Relaxed structures from a DFT study of these cases:
- an O vacancy with added 2 F near the interface of amorphous ZrO2 on amorphous SiO2
- an O vacancy near the interface of amorphous ZrO2 on amorphous SiO2

They can include metastable forms and reference structures, such as a clean host or a free molecule. Learned potentials proposed many of the starting structures, and made any amorphous part.

A periodic cell (F2O149Si35Zr40), relaxed in r2SCAN:
226
Lattice="11 0 0 0 11 0 0 0 24.5741" pbc="T T T"
O 7.004 3.719 0.066
Zr 8.043 7.373 0.11
Si 7.964 2.4 0.186
Zr 3.283 10.819 0.195
O 1.23 3.267 0.547
O 0.74 8.762 0.53
O 7.005 1.29 0.937
Zr 4.322 7.636 0.878
O 9.289 2.819 1.061
O 1.608 0.345 1.228
Zr 10.62 4.646 1.157
O 6.245 8.015 1.217
Zr 10.78 10.449 1.346
O 9.025 8.766 1.384
O 8.73 5.887 1.496
Zr 7.234 10.113 1.479
O 3.962 0.922 1.87
O 3.351 9.277 1.92
O 8.992 0.172 2.04
Zr 2.225 2.155 2.118
O 0.679 5.899 2.276
O 4.161 3.405 2.532
O 3.471 6.724 2.481
Zr 5.662 1.998 2.731
O 0.176 1.479 2.955
O 7.382 3.068 3.004
O 0.213 9.216 2.994
O 5.827 10.827 2.956
Zr 9.246 1.934 3.156
O 9.829 4.163 3.236
Zr 7.903 5.05 3.217
Zr 1.678 7.723 3.214
O 7.503 9.136 3.303
Zr 9.343 8.347 3.407
O 1.565 3.525 3.46
Zr 3.732 10.481 3.53
Zr 4.003 5.115 3.711
O 5.985 5.52 3.687
O 2.558 1.042 3.986
O 8.183 0.653 4.44
Zr 0.404 5.054 4.357
O 8.371 6.701 4.378
O 10.939 7.18 4.385
O 2.767 8.79 4.523
O 2.216 6.034 4.636
O 5.371 1.728 4.677
Zr 6.719 10.124 4.897
Zr 1.133 2.015 5.081
O 10.007 2.374 5.249
O 9.223 9.171 5.328
O 4.71 10.206 5.265
O 3.847 3.872 5.362
O 7.657 4.445 5.533
O 6.189 8.184 5.531
O 4.506 6.287 5.633
O 0.28 0.202 5.786
Zr 6.579 6.222 5.827
O 1.254 3.904 5.899
O 10.202 5.378 6.035
Zr 9.206 0.42 6.194
Zr 9.856 7.393 6.229
Zr 4.169 8.394 6.197
Zr 4.459 2.203 6.412
Zr 9.131 3.702 6.657
Zr 2.798 5.172 6.656
O 2.401 1.626 6.761
O 7.313 10.698 6.778
O 0.493 8.151 7.102
O 8.135 6.853 7.164
O 8.428 1.914 7.33
Zr 0.849 10.205 7.404
O 2.766 9.63 7.477
O 4.856 0.563 7.609
O 3.333 6.989 7.595
O 5.933 2.888 7.671
O 5.133 8.817 7.944
O 3.464 3.742 8.031
O 1.243 5.623 8.035
O 9.862 10.473 7.954
O 5.944 5.789 8.139
Zr 6.757 0.996 8.334
O 0.11 3.112 8.26
O 8.988 4.394 8.548
Zr 1.899 2.34 8.665
Zr 1.751 7.51 8.752
O 1.032 0.494 9.004
Zr 7.891 6.093 9.085
Zr 3.967 10.402 9.08
Zr 5.27 4.004 9.382
Zr 10.915 4.797 9.433
Zr 4.974 7.433 9.379
O 0.521 8.985 9.536
O 9.831 6.645 9.595
O 3.463 1.4 9.654
O 5.986 10.474 9.713
O 8.294 0.888 9.766
O 3.252 8.52 9.791
O 6.955 7.614 9.964
Zr 10.157 10.879 9.991
O 3.978 5.799 10.057
O 6.083 2.225 10.195
O 7.064 4.575 10.254
O 1.472 3.716 10.522
O 1.254 6.431 10.514
O 9.013 9.202 10.634
Zr 8.257 2.776 10.729
Zr 10.668 7.941 11.05
O 10.255 1.572 11.05
O 9.873 4.085 11.145
Zr 7.067 9.453 11.057
O 4.1 3.7 11.198
O 5.154 8.376 11.429
O 3.85 10.63 11.417
Zr 2.758 5.214 11.531
Zr 4.255 1.72 11.566
F 0.05 9.951 11.777
Zr 0.291 2.871 12.138
F 8.887 6.677 12.11
Si 4.166 9.322 12.305
O 7.378 10.879 12.385
O 2.356 1.957 12.474
O 7.915 2.442 12.601
O 0.373 7.288 12.793
O 5.492 1.591 13.093
O 7.236 8.211 13.133
O 2.883 8.67 13.059
Si 7.055 1.208 13.237
O 3.502 5.946 13.235
O 0.925 4.383 13.437
Si 8.313 7.083 13.562
O 5.143 9.754 13.573
O 0.279 1.779 13.844
Si 1.835 1.419 13.948
O 2.135 10.873 14.117
O 7.682 5.798 14.256
Si 0.063 7.472 14.347
Si 6.128 8.709 14.29
O 9.455 7.782 14.424
Si 2.295 9.328 14.433
Si 4.34 6.066 14.603
O 5.386 7.327 14.615
O 9.611 4.172 14.734
O 7.478 0.963 14.781
O 5.071 4.628 14.817
Si 0.203 4.588 14.883
O 0.891 8.718 14.917
O 2.692 2.196 15.068
O 0.355 6.164 15.229
Si 8.304 4.827 15.424
O 7.041 9.412 15.423
O 3.32 9.148 15.67
Si 7.666 10.859 15.922
O 7.179 3.813 15.997
O 3.539 6.312 16.009
O 0.662 3.823 16.224
Si 5.557 3.862 16.165
O 4.942 2.377 16.347
O 9.209 10.852 16.435
Si 3.398 1.927 16.495
O 8.783 5.781 16.636
O 3.197 0.407 16.948
O 0.345 1.306 17.091
Si 3.386 9.835 17.127
O 6.822 0.242 17.241
Si 0.947 2.799 17.433
Si 4.291 6.16 17.449
O 4.97 4.677 17.455
O 2.556 2.766 17.601
O 5.586 7.117 17.65
Si 10.013 0.558 17.66
O 4.826 9.63 17.768
Si 8.953 5.743 18.237
O 2.375 9.101 18.151
Si 6.165 10.271 18.334
O 9.167 1.707 18.456
O 3.237 6.575 18.603
O 10.31 6.492 18.673
O 7.079 8.985 18.708
O 0.271 3.246 18.839
O 8.85 4.234 18.759
O 10.33 10.455 18.803
Si 6.531 7.471 18.914
O 7.777 6.502 18.977
Si 9.724 3 19.273
Si 2.623 7.941 19.264
O 5.896 0.136 19.658
O 1.237 7.607 19.946
Si 10.706 7.192 20.074
O 5.816 7.221 20.335
Si 9.828 10.136 20.315
O 3.59 8.491 20.46
O 9.861 8.528 20.452
O 8.334 10.672 20.628
Si 6.93 0.433 20.854
O 9.578 2.85 20.884
O 7.128 2.022 20.958
O 10.515 6.121 21.283
Si 4.632 7.615 21.347
O 10.81 10.904 21.358
Si 8.248 2.816 21.812
O 3.843 6.312 21.89
O 7.693 4.291 22.156
O 6.219 10.936 22.211
O 5.329 8.473 22.553
Si 0.353 0.358 22.806
O 0.93 1.892 22.776
Si 10.666 6.578 22.835
O 1.02 7.524 22.81
O 2.526 4.138 22.943
O 5.128 4.257 22.878
Si 3.798 5.172 23.06
O 1.645 10.307 23.113
O 8.451 2.042 23.236
Si 6.092 9.728 23.243
Si 6.627 4.637 23.339
O 9.41 7.454 23.29
Si 1.948 2.804 23.675
O 6.752 6.171 23.747
Si 1.541 8.721 23.73
O 10.768 5.351 23.895
O 10.37 0.084 24.032
O 3.134 8.682 24.046
O 7.496 9.37 23.96
O 3.121 1.793 24.166
O 3.849 5.956 24.467
O 5.261 10.246 24.559

A periodic cell (F2O149Si35Zr40, charge +1, net moment 1 μB), relaxed in r2SCAN:
226
Lattice="11 0 0 0 11 0 0 0 24.5741" pbc="T T T"
O 7.038 3.702 0.112
Zr 8.05 7.362 0.105
Si 8.009 2.388 0.211
Zr 3.276 10.777 0.233
O 0.741 8.721 0.492
O 1.242 3.283 0.6
O 7.04 1.261 0.933
Zr 4.331 7.597 0.915
O 9.315 2.812 1.115
Zr 10.615 4.648 1.175
O 6.248 7.993 1.249
O 1.595 0.308 1.282
Zr 10.78 10.364 1.317
O 9.042 8.741 1.387
O 8.74 5.861 1.504
Zr 7.255 10.081 1.479
O 3.967 0.872 1.902
O 3.337 9.23 1.975
O 9.027 0.145 2.051
Zr 2.242 2.128 2.131
O 0.652 5.877 2.362
O 4.145 3.366 2.53
O 3.462 6.677 2.527
Zr 5.671 1.962 2.695
O 0.206 1.538 3.012
O 7.391 3.016 3.028
O 0.231 9.133 2.99
O 5.857 10.789 2.955
Zr 9.25 1.903 3.183
Zr 7.894 5.005 3.202
O 9.826 4.139 3.279
Zr 1.722 7.701 3.3
O 7.53 9.085 3.3
Zr 9.357 8.274 3.416
O 1.62 3.52 3.6
Zr 3.761 10.448 3.561
Zr 3.978 5.053 3.736
O 5.971 5.449 3.724
O 2.559 0.99 3.983
Zr 0.353 5.049 4.402
O 8.377 6.629 4.359
O 8.213 0.607 4.458
O 10.961 7.161 4.482
O 5.356 1.698 4.632
O 2.781 8.774 4.618
O 2.209 5.98 4.713
Zr 6.757 10.076 4.887
Zr 1.098 1.927 5.041
O 9.978 2.355 5.312
O 9.211 9.094 5.335
O 4.751 10.185 5.295
O 3.841 3.86 5.412
O 0.237 0.126 5.621
O 7.663 4.397 5.582
O 6.231 8.164 5.602
O 4.513 6.302 5.666
Zr 6.593 6.173 5.819
O 1.287 3.845 5.984
O 10.206 5.328 6.114
Zr 9.185 0.379 6.244
Zr 9.903 7.394 6.293
Zr 4.251 8.402 6.303
Zr 4.486 2.135 6.383
O 2.394 1.501 6.694
Zr 9.098 3.633 6.748
Zr 2.887 5.225 6.714
O 7.308 10.691 6.756
O 8.149 6.83 7.142
O 0.539 8.16 7.186
Zr 0.951 10.245 7.233
O 8.519 1.817 7.526
O 2.791 9.55 7.544
O 4.847 0.529 7.647
O 5.921 2.874 7.595
O 3.4 6.988 7.691
O 9.991 10.291 7.845
O 0.136 3.226 7.92
O 3.473 3.7 8.034
O 1.295 5.638 8.037
O 5.959 5.777 8.128
O 5.167 8.833 8.1
Zr 6.717 0.897 8.411
Zr 1.923 2.313 8.585
O 8.914 4.332 8.69
O 0.962 0.541 8.807
Zr 1.772 7.521 8.804
Zr 7.871 6.174 9.062
Zr 3.911 10.372 9.178
Zr 5.293 4.01 9.323
Zr 10.914 4.771 9.386
O 9.861 6.629 9.497
Zr 4.986 7.422 9.536
O 8.126 10.827 9.548
O 3.396 1.369 9.657
O 0.562 8.982 9.781
O 7.08 7.77 9.923
O 3.246 8.463 9.885
Zr 10.142 10.813 9.879
O 6.453 2.35 10.015
O 5.741 10.724 9.954
O 3.974 5.746 10.085
O 1.387 3.488 10.351
O 6.932 4.863 10.383
O 9.684 1.782 10.522
O 1.235 6.265 10.53
Zr 8.167 3.202 10.844
Zr 7.231 9.646 10.979
O 4.104 3.561 11.077
Zr 10.641 7.773 11.067
O 9.333 9.292 11.139
O 9.976 4.189 11.189
F 0.486 0.423 11.418
O 5.224 8.441 11.435
Zr 2.701 5.024 11.531
O 3.643 10.559 11.491
Zr 4.094 1.603 11.632
Zr 0.164 2.536 11.899
O 7.456 0.033 12.349
F 8.979 6.64 12.268
Si 4.202 9.315 12.355
O 2.322 1.921 12.525
O 7.865 2.617 12.682
O 0.493 7.618 12.806
O 5.47 1.631 13.012
O 0.934 4.21 13.112
O 3.48 5.905 13.114
Si 7.046 1.315 13.23
O 7.354 8.301 13.196
O 3.021 8.633 13.235
O 5.232 9.85 13.532
Si 8.399 7.181 13.696
O 0.164 1.764 13.762
Si 1.712 1.36 13.965
O 1.896 10.786 14.113
Si 6.161 8.764 14.273
O 9.55 4.176 14.405
O 7.71 5.96 14.449
Si 0.189 7.48 14.373
Si 4.32 6.116 14.482
O 5.353 7.387 14.478
O 9.595 7.823 14.532
Si 0.173 4.458 14.555
Si 2.371 9.328 14.559
O 5.067 4.691 14.719
O 7.392 1.007 14.78
O 0.45 6.008 14.92
O 2.615 2.094 15.065
O 1.101 8.537 15.154
Si 8.37 4.761 15.358
O 6.997 9.45 15.477
O 3.455 9.406 15.755
O 0.548 3.698 15.928
O 7.157 3.829 15.914
O 3.464 6.382 15.85
Si 7.581 10.925 15.946
Si 5.535 3.954 16.091
O 4.838 2.509 16.332
Si 3.305 2.028 16.525
O 9.117 10.934 16.477
O 9.127 5.389 16.633
O 3.092 0.564 17.139
O 0.264 1.364 17.12
O 6.71 0.338 17.237
Si 0.811 2.905 17.298
O 4.996 4.86 17.34
Si 4.168 6.267 17.32
Si 3.345 9.992 17.26
O 2.42 2.967 17.509
O 5.3 7.397 17.57
Si 9.93 0.633 17.699
O 4.706 9.85 18.047
O 2.306 9.12 18.139
Si 8.885 5.708 18.191
O 7.567 6.561 18.357
Si 6.135 10.412 18.413
O 9.088 1.799 18.484
O 3.062 6.541 18.468
O 0.087 3.482 18.635
O 10.136 6.558 18.729
Si 6.415 7.569 18.733
O 7.019 9.078 18.692
O 10.256 10.525 18.834
O 8.648 4.344 19.016
Si 2.552 7.912 19.205
Si 9.638 3.109 19.281
O 5.98 0.288 19.737
O 1.172 7.611 19.919
Si 10.642 7.221 20.1
O 5.866 7.182 20.213
O 3.582 8.378 20.385
Si 9.833 10.179 20.36
O 9.838 8.572 20.509
O 8.368 10.729 20.752
O 9.664 2.88 20.9
Si 6.981 0.522 20.957
O 7.193 2.106 21.063
O 10.489 6.13 21.3
Si 4.687 7.571 21.256
O 10.881 10.917 21.363
Si 8.359 2.872 21.866
O 3.949 6.27 21.881
O 7.806 4.341 22.246
O 6.242 0.006 22.295
O 5.363 8.503 22.429
Si 0.401 0.355 22.819
O 0.975 1.889 22.826
Si 10.695 6.567 22.846
O 1.06 7.498 22.785
O 5.186 4.214 22.904
O 2.58 4.121 22.98
Si 3.864 5.149 23.064
O 1.694 10.297 23.135
Si 6.085 9.719 23.226
O 8.563 2.075 23.281
O 9.448 7.445 23.329
Si 6.671 4.624 23.379
Si 1.975 2.812 23.73
Si 1.575 8.69 23.712
O 6.739 6.162 23.788
O 10.808 5.346 23.917
O 10.402 0.058 24.029
O 7.48 9.335 23.963
O 3.159 8.645 24.074
O 3.117 1.797 24.291
O 3.892 5.937 24.474
O 5.244 10.192 24.562

A periodic cell (F2O149Si35Zr40, charge +2), relaxed in r2SCAN:
226
Lattice="11 0 0 0 11 0 0 0 24.5741" pbc="T T T"
O 7.02 3.708 0.111
Zr 8.019 7.375 0.066
Si 7.986 2.386 0.197
Zr 3.247 10.777 0.238
O 0.707 8.702 0.482
O 1.218 3.285 0.626
O 7.013 1.262 0.928
Zr 4.293 7.574 0.947
O 9.294 2.812 1.101
Zr 10.576 4.651 1.149
O 1.558 0.297 1.296
O 6.207 7.994 1.256
Zr 10.747 10.341 1.293
O 9.004 8.734 1.388
O 8.716 5.851 1.45
Zr 7.223 10.081 1.473
O 3.918 0.863 1.923
O 9.005 0.143 2.044
O 3.289 9.206 2.008
Zr 2.187 2.113 2.156
O 0.613 5.854 2.396
O 4.085 3.349 2.557
O 3.396 6.652 2.567
Zr 5.636 1.958 2.674
O 0.191 1.552 3.026
O 7.354 3.009 3.002
O 0.204 9.122 2.988
O 5.817 10.796 2.954
Zr 7.833 4.999 3.117
Zr 9.234 1.905 3.164
O 9.767 4.143 3.258
Zr 1.685 7.708 3.329
O 7.505 9.118 3.313
Zr 9.316 8.275 3.411
Zr 3.726 10.438 3.567
O 1.587 3.504 3.727
O 5.915 5.446 3.683
Zr 3.927 5.028 3.759
O 2.531 0.977 4.007
O 8.302 6.623 4.293
Zr 0.292 5.037 4.382
O 8.207 0.618 4.464
O 10.925 7.159 4.485
O 5.383 1.7 4.633
O 2.757 8.755 4.658
O 2.153 5.917 4.807
Zr 6.723 10.128 4.883
Zr 1.091 1.907 5.08
O 9.961 2.38 5.29
O 9.195 9.082 5.34
O 4.71 10.214 5.318
O 3.798 3.844 5.455
O 7.572 4.392 5.532
O 0.224 0.115 5.625
O 6.207 8.206 5.597
Zr 6.588 6.213 5.744
O 4.506 6.314 5.663
O 10.146 5.326 6.067
Zr 9.176 0.373 6.25
O 1.156 3.753 6.311
Zr 9.915 7.42 6.301
Zr 4.248 8.42 6.316
Zr 4.522 2.124 6.377
O 2.426 1.465 6.708
Zr 9.002 3.65 6.661
Zr 2.907 5.247 6.747
O 7.294 10.72 6.758
O 8.141 6.822 7.109
O 0.558 8.176 7.179
Zr 0.947 10.27 7.254
O 8.568 1.825 7.543
O 0.33 3.34 7.472
O 5.961 2.88 7.595
O 2.772 9.535 7.612
O 4.859 0.547 7.689
O 3.439 6.984 7.726
O 9.981 10.249 7.834
O 1.293 5.681 8.031
O 3.51 3.711 8.068
O 5.179 8.845 8.123
O 5.965 5.784 8.159
Zr 6.734 0.91 8.435
Zr 2.047 2.272 8.626
O 9.037 4.349 8.616
O 0.843 0.66 8.756
Zr 1.797 7.57 8.803
Zr 7.898 6.178 9.037
Zr 3.97 10.322 9.222
Zr 5.324 4.018 9.333
Zr 10.936 4.851 9.376
O 9.885 6.665 9.503
Zr 5.023 7.395 9.543
O 8.131 10.81 9.545
O 3.389 1.308 9.682
O 0.59 9.028 9.777
O 7.116 7.765 9.91
O 3.274 8.435 9.921
Zr 10.132 10.826 9.867
O 6.463 2.36 10.042
O 5.773 10.751 9.994
O 4.018 5.734 10.125
O 1.342 3.468 10.243
O 6.996 4.861 10.361
O 9.665 1.783 10.545
O 1.25 6.273 10.531
Zr 8.181 3.203 10.894
Zr 7.252 9.642 11.01
O 4.083 3.529 11.058
Zr 10.675 7.812 11.083
O 9.994 4.203 11.162
O 9.355 9.308 11.154
F 0.518 0.446 11.372
O 5.263 8.445 11.429
O 3.674 10.549 11.508
Zr 2.721 5.026 11.557
Zr 4.137 1.588 11.668
Zr 0.179 2.534 11.879
O 7.481 0.059 12.346
F 9.021 6.658 12.259
Si 4.238 9.302 12.369
O 2.343 1.92 12.51
O 7.872 2.636 12.726
O 0.524 7.648 12.812
O 5.491 1.636 13.053
O 0.966 4.213 13.078
O 3.508 5.907 13.11
O 7.387 8.306 13.197
O 3.056 8.619 13.243
Si 7.07 1.317 13.264
O 5.275 9.845 13.532
O 0.18 1.769 13.733
Si 8.431 7.179 13.693
Si 1.725 1.348 13.95
O 1.891 10.77 14.07
Si 6.196 8.759 14.286
O 9.578 4.186 14.381
O 7.732 5.952 14.423
Si 0.219 7.482 14.381
Si 0.201 4.455 14.536
Si 4.348 6.115 14.489
O 5.383 7.382 14.475
O 9.624 7.812 14.537
Si 2.391 9.329 14.556
O 5.083 4.684 14.708
O 7.421 0.99 14.801
O 0.495 6.002 14.893
O 2.634 2.063 15.053
O 1.131 8.533 15.165
Si 8.39 4.756 15.342
O 7.03 9.435 15.491
O 3.479 9.436 15.739
O 3.483 6.384 15.845
O 0.57 3.686 15.901
O 7.177 3.823 15.892
Si 7.617 10.908 15.969
Si 5.554 3.945 16.082
O 4.856 2.499 16.315
Si 3.322 2.022 16.521
O 9.158 10.922 16.476
O 9.141 5.389 16.616
O 0.289 1.364 17.116
O 3.101 0.568 17.154
O 6.755 0.32 17.262
Si 0.83 2.908 17.286
O 5.01 4.852 17.327
Si 4.17 6.253 17.324
Si 3.361 9.995 17.257
O 2.439 2.98 17.486
O 5.287 7.39 17.596
Si 9.96 0.63 17.702
O 4.729 9.848 18.027
O 2.325 9.105 18.117
Si 8.886 5.707 18.177
O 7.555 6.539 18.341
Si 6.151 10.396 18.426
O 9.114 1.796 18.48
O 3.047 6.514 18.458
O 0.102 3.491 18.62
O 10.125 6.573 18.714
O 7.022 9.056 18.718
Si 6.414 7.549 18.751
O 10.276 10.522 18.838
O 8.661 4.341 19
Si 2.552 7.897 19.187
Si 9.655 3.112 19.272
O 5.975 0.271 19.747
O 1.168 7.617 19.903
Si 10.638 7.227 20.085
O 5.871 7.157 20.235
O 3.585 8.36 20.366
Si 9.836 10.18 20.36
O 9.837 8.574 20.515
O 8.372 10.736 20.753
O 9.668 2.89 20.895
Si 6.983 0.526 20.956
O 7.194 2.112 21.043
O 10.486 6.13 21.284
Si 4.681 7.566 21.257
O 10.887 10.917 21.363
Si 8.355 2.878 21.851
O 3.935 6.28 21.908
O 7.795 4.343 22.242
O 6.246 0.028 22.304
O 5.338 8.525 22.423
Si 0.391 0.357 22.819
O 0.957 1.893 22.847
Si 10.692 6.566 22.827
O 1.056 7.498 22.774
O 5.167 4.208 22.904
O 2.561 4.124 23.004
Si 3.85 5.147 23.076
Si 6.055 9.739 23.221
O 1.685 10.297 23.153
O 8.545 2.077 23.271
O 9.442 7.436 23.324
Si 6.655 4.622 23.367
Si 1.956 2.816 23.75
Si 1.562 8.682 23.713
O 6.714 6.163 23.774
O 10.81 5.346 23.904
O 10.38 0.052 24.02
O 7.447 9.341 23.968
O 3.14 8.636 24.102
O 3.09 1.796 24.317
O 3.883 5.921 24.5
O 5.218 10.218 24.562

A periodic cell (F2O149Si35Zr40), relaxed in r2SCAN:
226
Lattice="11 0 0 0 11 0 0 0 24.5741" pbc="T T T"
O 7.004 3.719 0.066
Zr 8.043 7.373 0.11
Si 7.964 2.4 0.186
Zr 3.283 10.82 0.195
O 1.23 3.267 0.547
O 0.74 8.762 0.53
O 7.005 1.29 0.937
Zr 4.322 7.636 0.878
O 9.289 2.819 1.061
O 1.608 0.345 1.228
Zr 10.62 4.646 1.157
O 6.245 8.015 1.217
Zr 10.78 10.449 1.346
O 9.025 8.766 1.383
O 8.73 5.887 1.496
Zr 7.234 10.113 1.479
O 3.962 0.922 1.87
O 3.351 9.277 1.92
O 8.992 0.172 2.04
Zr 2.224 2.155 2.118
O 0.679 5.899 2.276
O 4.161 3.405 2.531
O 3.471 6.724 2.481
Zr 5.662 1.998 2.73
O 0.176 1.48 2.955
O 7.382 3.068 3.004
O 0.213 9.216 2.994
O 5.827 10.827 2.956
Zr 9.246 1.934 3.156
O 9.829 4.163 3.236
Zr 7.903 5.05 3.217
Zr 1.678 7.723 3.214
O 7.503 9.136 3.303
Zr 9.343 8.347 3.406
O 1.565 3.525 3.46
Zr 3.732 10.481 3.53
Zr 4.003 5.115 3.711
O 5.985 5.52 3.687
O 2.558 1.042 3.985
O 8.183 0.653 4.44
Zr 0.404 5.054 4.357
O 8.371 6.701 4.378
O 10.939 7.18 4.385
O 2.767 8.79 4.523
O 2.216 6.034 4.636
O 5.371 1.728 4.677
Zr 6.719 10.124 4.897
Zr 1.133 2.015 5.081
O 10.007 2.374 5.249
O 9.223 9.171 5.328
O 4.71 10.206 5.265
O 3.847 3.872 5.362
O 7.658 4.445 5.533
O 6.189 8.184 5.531
O 4.506 6.287 5.633
O 0.28 0.202 5.786
Zr 6.579 6.222 5.827
O 1.254 3.904 5.899
O 10.203 5.378 6.035
Zr 9.206 0.42 6.194
Zr 9.856 7.393 6.229
Zr 4.169 8.394 6.197
Zr 4.459 2.203 6.412
Zr 9.131 3.702 6.657
Zr 2.798 5.172 6.656
O 2.401 1.626 6.761
O 7.313 10.698 6.778
O 0.493 8.151 7.102
O 8.135 6.853 7.164
O 8.428 1.914 7.33
Zr 0.849 10.205 7.404
O 2.766 9.63 7.477
O 4.856 0.563 7.609
O 3.333 6.99 7.595
O 5.933 2.888 7.671
O 5.134 8.817 7.944
O 3.464 3.742 8.031
O 1.243 5.623 8.035
O 9.862 10.473 7.954
O 5.944 5.789 8.139
Zr 6.757 0.997 8.334
O 0.11 3.112 8.26
O 8.988 4.394 8.548
Zr 1.899 2.34 8.665
Zr 1.751 7.51 8.752
O 1.032 0.494 9.004
Zr 7.891 6.093 9.085
Zr 3.967 10.402 9.08
Zr 5.27 4.004 9.382
Zr 10.915 4.797 9.433
Zr 4.974 7.433 9.379
O 0.521 8.985 9.536
O 9.831 6.645 9.595
O 3.463 1.4 9.654
O 5.986 10.474 9.713
O 8.294 0.888 9.766
O 3.252 8.52 9.791
O 6.955 7.614 9.964
Zr 10.157 10.879 9.991
O 3.978 5.799 10.057
O 6.083 2.225 10.195
O 7.064 4.575 10.254
O 1.472 3.716 10.522
O 1.254 6.431 10.514
O 9.013 9.202 10.634
Zr 8.257 2.776 10.729
Zr 10.668 7.941 11.05
O 10.255 1.572 11.05
O 9.873 4.085 11.145
Zr 7.067 9.453 11.057
O 4.101 3.7 11.198
O 5.154 8.376 11.429
O 3.85 10.63 11.417
Zr 2.758 5.215 11.531
Zr 4.255 1.72 11.566
F 0.05 9.951 11.777
Zr 0.291 2.871 12.138
F 8.887 6.677 12.11
Si 4.166 9.322 12.305
O 7.378 10.878 12.385
O 2.356 1.957 12.474
O 7.915 2.442 12.601
O 0.373 7.288 12.793
O 5.492 1.591 13.093
O 7.236 8.211 13.133
O 2.883 8.67 13.059
Si 7.055 1.208 13.237
O 3.502 5.946 13.235
O 0.925 4.383 13.437
Si 8.313 7.083 13.562
O 5.143 9.754 13.573
O 0.279 1.778 13.844
Si 1.835 1.419 13.948
O 2.135 10.873 14.117
O 7.682 5.798 14.256
Si 0.062 7.472 14.347
Si 6.128 8.709 14.29
O 9.455 7.782 14.424
Si 2.294 9.328 14.433
Si 4.34 6.066 14.603
O 5.386 7.327 14.615
O 9.611 4.172 14.735
O 7.478 0.963 14.781
O 5.071 4.628 14.817
Si 0.203 4.588 14.884
O 0.891 8.718 14.917
O 2.692 2.196 15.068
O 0.355 6.165 15.229
Si 8.304 4.827 15.424
O 7.041 9.412 15.423
O 3.32 9.148 15.67
Si 7.666 10.859 15.922
O 7.179 3.814 15.997
O 3.539 6.312 16.01
O 0.662 3.823 16.224
Si 5.557 3.862 16.165
O 4.942 2.377 16.347
O 9.209 10.852 16.435
Si 3.398 1.927 16.496
O 8.782 5.782 16.636
O 3.197 0.407 16.948
O 0.345 1.306 17.091
Si 3.386 9.835 17.127
O 6.822 0.241 17.242
Si 0.948 2.799 17.433
Si 4.291 6.16 17.449
O 4.97 4.676 17.456
O 2.557 2.766 17.601
O 5.586 7.116 17.65
Si 10.013 0.558 17.66
O 4.826 9.629 17.767
Si 8.953 5.744 18.237
O 2.376 9.1 18.151
Si 6.165 10.271 18.334
O 9.167 1.707 18.456
O 3.237 6.575 18.603
O 10.31 6.492 18.673
O 7.079 8.984 18.708
O 0.272 3.246 18.839
O 8.851 4.234 18.758
O 10.331 10.455 18.802
Si 6.532 7.471 18.914
O 7.777 6.502 18.978
Si 9.724 3 19.273
Si 2.623 7.941 19.264
O 5.896 0.135 19.658
O 1.237 7.607 19.946
Si 10.706 7.192 20.074
O 5.816 7.22 20.335
Si 9.828 10.136 20.315
O 3.59 8.491 20.46
O 9.861 8.528 20.452
O 8.334 10.672 20.628
Si 6.93 0.433 20.854
O 9.578 2.85 20.884
O 7.128 2.022 20.958
O 10.515 6.121 21.283
Si 4.632 7.615 21.348
O 10.81 10.904 21.358
Si 8.247 2.816 21.812
O 3.843 6.312 21.891
O 7.693 4.291 22.156
O 6.219 10.936 22.211
O 5.329 8.473 22.553
Si 0.353 0.358 22.806
O 0.93 1.892 22.776
Si 10.666 6.578 22.835
O 1.02 7.524 22.81
O 2.526 4.138 22.943
O 5.128 4.257 22.878
Si 3.798 5.172 23.06
O 1.645 10.307 23.113
O 8.451 2.042 23.236
Si 6.092 9.728 23.243
Si 6.627 4.637 23.339
O 9.41 7.454 23.29
Si 1.948 2.804 23.675
O 6.752 6.171 23.747
Si 1.541 8.721 23.73
O 10.768 5.351 23.894
O 10.37 0.084 24.032
O 3.134 8.682 24.046
O 7.496 9.37 23.96
O 3.121 1.793 24.166
O 3.848 5.956 24.467
O 5.261 10.246 24.559
